- GdYbV₂O₈ (I4̄m2): r²SCAN formation enthalpy -3.16 eV/atom
- NaErP₄O₁₂ (P2₁/c): r²SCAN formation enthalpy -2.66 eV/atom